DFT results

## tetragonal Ba<sub>2</sub>ZrSnO<sub>6</sub> in P4/mmm, no. 123
rigid-ion Morse (force field) results
elastic constant C44: 89.48 GPa
Poisson's ratio (Hill average): 0.252
longitudinal speed of sound in a polycrystal: 6.692 km/s
transverse speed of sound in a polycrystal: 3.851 km/s
elastic Debye temperature: 523.0 K